First-principles data

crystal, symmetry, system, method, remark, result
glassy InGaZnO₄, -, "Zn atom (bonded to 4 O; 3.06 Å from the defect) at an O vacancy holding one H (charge -1; as H on metal; the missing O was bonded to 3 In; nearest metals In at 1.7 Å, In at 1.8 Å, In at 2.2 Å, Zn at 3.1 Å and In at 3.2 Å)", LAK on r²SCAN geometries, "such values missed their lab check; a learned potential made the glass; it may ionize in a larger cell; metals trap two of the electrons, and in HSE06 such forms are almost never as stable as charge +1", C_Q (e²qQ/h) of ⁶⁷Zn 28.2 MHz
C at the Ga site near the Si₃N₄-on-GaN polar-face interfaces, -, "distance from interface 1 3.7 Å, within GaN, (0001) Ga-face in contact with Si₃N₄", hybrid DFT (HSE06), one site in one model; this method missed its lab check, +2/+1 trap level above the GaN valence band edge 0.81 eV; +1/0 trap level above the GaN valence band edge 2.70 eV
amorphous Ga-Zn-O with Ga:Zn = 1:2, -, "O atom (bonded to 4 Zn; 3.41 Å from the defect) at an O vacancy (charge 0; the missing O was bonded to 1 Ga and 3 Zn; nearest metals Zn at 1.4 Å, Ga at 1.7 Å, Zn at 1.9 Å, Zn at 2.4 Å and Zn at 3.4 Å)", HSE06 on r²SCAN geometries, such values missed their lab check; a learned potential made the glass, oxygen-17 quadrupolar coupling C_Q 3.96 MHz
the reaction SiHF2* → SiF2* + H* on Rh(100), -, -, r²SCAN+rVV10//rev-vdW-DF2, the same calculation in rev-vdW-DF2 missed its lab check; no saddle was found on the path, "top of the proposed energy profile, referenced to the adsorbed reactant 0.00 eV"
wurtzite AlN, "P6₃mc, #186", "(Ti_{Al} + Y_{Al}) complex, charge -1, spin 1, about Cs symmetry, nucleus: Al with 4 N at 1.85 to 1.92 Å, 2.87 Å from the atom with the most spin, mean of 2 alike", r²SCAN on HSE06 geometries, the isotropic part lacks core polarization, a_iso(²⁷Al) 6.04 MHz; axial part b of the aluminum-27 hyperfine interaction (A∥ = A_iso + 2b) 0.41 MHz
IrO(CH₂CHCHCH₂)* fragmentation step giving IrO* + CH₂CHCHCH₂* on an Ir(100) slab, -, -, RPBE//rev-vdW-DF2, this method puts whole depositions too far uphill, energy of reaction with all species adsorbed separately -1.34 eV
HfO2, Pca21, "F on O's site next to Ti on Hf's site, charge 0, spin 1/2, on the O site with 3 Hf at a mean 2.10 Å, about C1 symmetry, nucleus: Ti with 6 O at 2.04 to 2.39 Å and 1 F at 2.15 Å, part of the defect and with the most spin", hybrid DFT (HSE06), "transition-metal guests' couplings missed their lab check; much of the isotropic part may be the PAW potential's error; the electron may be partly the host's own; the orbital term is left out, and may be large", principal value of A(⁴⁷Ti) with the smallest magnitude 27.2 MHz; ⁴⁷Ti principal hyperfine coupling constant (intermediate in magnitude) 30.0 MHz; principal titanium-47 hyperfine parameter of greatest magnitude 83.1 MHz; core-polarization contribution to the ⁴⁷Ti isotropic hyperfine coupling 62.5 MHz
reactant complex of the gas-phase oxidative addition Ir(acac)(CO) + GeH4 → IrH(GeH3)(acac)(CO), -, singlet; acac: acetylacetonate, r²SCAN-D4//ωB97X-D3(BJ), not checked against measurements, "H_rel (298 K, separated reactants as zero) -9.4 kJ/mol"
Pt at the coincidence interface of Mo(110) with Ti-terminated TiN(111), -, "one solute atom per 0.98 nm², matched at 14:13 surface cells, rotated by 0.8°, TiN strained by 0.2% and -2.7%", DFT (r2SCAN), "this method missed its lab check; an idealized interface, with no sites tried inside the TiN", "Rice-Wang ΔW_sep per solute, solute retained on the cleaved Mo surface (< 0 embrittling) -0.28 eV; W_sep(segregated) − W_sep(clean), solute on the Mo free surface -0.05 J/m²"
amorphous indium gallium zinc oxide with an atomic ratio of In:Ga:Zn = 3:1:1, -, "Ga atom (bonded to 4 O; 3.63 Å from the defect) at interstitial H (charge +1; as a hydroxyl; nearest metals Zn at 2.4 Å, Zn at 2.4 Å, In at 2.7 Å, In at 2.9 Å and Ga at 3.0 Å)", HSE06 on r²SCAN geometries, such values missed their lab check; a learned potential made the glass, ⁷¹Ga quadrupolar coupling constant C_Q 19.4 MHz
amorphous indium gallium zinc oxide with an atomic ratio of In:Ga:Zn = 2:3:1, -, "O atom (bonded to 1 In, 2 Ga and 1 Zn; 3.36 Å from the defect) at an O vacancy holding one H (charge -1; as H on metal; the missing O was bonded to 1 In, 1 Ga and 1 Zn; nearest metals In at 1.8 Å, Zn at 2.1 Å, Ga at 2.3 Å, In at 3.2 Å and In at 3.3 Å)", HSE06 on r²SCAN geometries, "such values missed their lab check; a learned potential made the glass; it may ionize in a larger cell; metals trap two of the electrons, and in HSE06 such forms are almost never as stable as charge +1; includes a lasting rearrangement of the glass; the sign means little, as η is near 1", oxygen-17 quadrupolar coupling C_Q 3.04 MHz
V2N, P-31m, "Au migration by the vacancy mechanism, on V's site, paired with a vacancy of V", DFT (r2SCAN), -, "QTAIM charge of Au in the ground-state configuration -0.98 e; m_Au, lowest-energy state 0 Bohr magnetons; relaxation volume Ω_rel of the lowest-energy state 3.2 Å3; shortest Au–N interatomic distance in the most stable configuration 2.45 Å; shortest Au–V interatomic distance in the most stable configuration 2.51 Å"
oxidation of the Ge-Ge bond in the GeH(GeH₃)₂-GeH₃ cluster (a model for germanium) by H₂O₂ in the presence of HF in aqueous medium, -, "3 extra waters included explicitly, relative to the preassociated etchant at 1 M, single-step oxidation path", LC-ωPBE-D3(BJ)/SMD//B3LYP-D4, "this method missed its lab check; B3LYP-D4 and ωB97M-V disagree, so the saddle may be misplaced; ωB97M-V's barriers for Ge and SiGe are far above those from measured etch rates", "ΔG‡ at 25 °C (maximum rise in G from the reactants or any prior minimum) 185.6 kJ/mol; log₁₀(k_TST/s⁻¹) per bond (25 °C, [preassociated etchant] = 1 M) -19.7"
adsorbate-free Ru(10-10) surface, -, "ordered monolayer of the amine C4H11N (R-NH2 → RNH2*, R = butyl), 4.36 molecules/nm², 1 per cell", rev-vdW-DF2, this kind of calculation missed its lab check; such changes were mostly too negative, coating-induced work function change -2.76 eV
4H-SiC, -, "complex formed by vanadium incorporated on the silicon sublattice and the hydrogen interstitial, 4H polytype, charge -2, spin 1, on the quasi-cubic site of Si, about Cs symmetry, nucleus: Si with 4 C at 1.82 to 1.91 Å, 3.08 Å from the atom with the most spin, mean of 2 alike", hybrid DFT (HSE06), the isotropic part lacks core polarization, Si-29 contact hyperfine constant -14.4 MHz; axial component b of the ²⁹Si hyperfine tensor (A∥ = a + 2b) -0.84 MHz
α-Al2O3, R-3c, "Cl on O's site next to Zn on Al's site, charge +1, spin 1/2, about C1 symmetry, nucleus: Al with 5 O at 1.78 to 2.03 Å and 1 Cl at 2.25 Å, 2.03 Å from the atom with the most spin", PBEsol on HSE06 geometries, -, spin density integrated over the atom's Voronoi cell -0.004 electrons